Simulation summary

Q: What does r2SCAN give for interstitial In near the interface of amorphous Al2O3 on amorphous InGaZn4O7 (4.5 Å into the amorphous Al2O3 from interface 2, bonded to 6 O at charge +3, bonded to 1 Al + 1 O at charge +1, Fermi level at the VBM of amorphous InGaZn4O7, against tetragonal In) (remark: one site in one model; not checked against measurements)?
A: The formation energy (charge +3) is -4.20 eV, the formation energy (charge +2) is -1.45 eV and the formation energy (charge +1) is 0.29 eV.

Q: What does r2SCAN give for a Zn atom (bonded to 4 O; to 5 O without the defect; 2.26 Å from the defect) at an O vacancy holding one H (charge +1; as H on metal; the missing O was bonded to 2 Ga and 1 Zn; nearest metals Ga at 1.9 Å, Ga at 1.9 Å, Zn at 2.3 Å, Zn at 3.6 Å and Zn at 3.7 Å) in non-crystalline In–Ga–Zn oxide with [In]:[Ga]:[Zn] = 1:4:1 (remark: such values missed their lab check; a learned potential made the glass)?
A: The quadrupole coupling C_Q of ⁶⁷Zn is 23.5 MHz and the field-gradient asymmetry η is 0.20.

Q: What does PBEsol ΔSCF on r2SCAN+rVV10 geometries give for an O atom (in C4H10AlO; bonded to C and Al; accepting an H bond from O) of the adsorbed product of the step O-H* + AlMe2(OiPr) → O-AlMe(OiPr)* + CH4 on hydroxylated anatase TiO2(001) at a terminal OH coverage of 4.7 nm⁻² (0.78 nm⁻² coverage) (remark: its lab check passed, but had no case like this; the real surface's full reconstruction is left out; the product may have lower forms)?
A: The core-level O 1s binding energy (from the vacuum level of the adsorbate-free surface, calibrated to one measured line) is 537.00 eV and the core-level O 1s binding-energy shift (relative to the substrate's own line) is 1.32 eV.

Task: estimate the LAK on r2SCAN geometries result for a Ga atom (bonded to 4 O at 1.86 to 1.99 Å) in non-crystalline In–Ga–Zn oxide with [In]:[Ga]:[Zn] = 3:1:1 (undefected host, quenched structure no. 8) (remark: such values missed their lab check; a learned potential made the glass).
Answer: quadrupole coupling C_Q of ⁷¹Ga 13.9 MHz